Simulation summary

MgCaO₂ (space group No. 129); r²SCAN; volume: 12.6 Å³/atom